Simulation summary

When gaseous Mo(C4H6)(CO)4 (name: (butadiene)tetracarbonylmolybdenum) is calculated with ωB97M-V//ωB97X-D3(BJ), the C 2p weight in the excess-electron MO of the rearranged anion is 72 %, the Mo 4d weight in the excess-electron MO of the rearranged anion is 15 %, the O 2p weight in the excess-electron MO of the rearranged anion is 5 %, the weight of the added electron's orbital outside the occupied free-atom shells after rearrangement of the anion is 4 % and the root-mean-square (RMS) radius of the attached electron's orbital in the structurally rearranged anion is 2.4 angstrom.